{"formula": "TlAlH₄", "sg": "No. 140", "xc": "PET-MAD-S 1.6 (machine-learned potential)", "lowest zone-center optical phonon frequency (negative if imaginary) [cm^-1]": -357.6}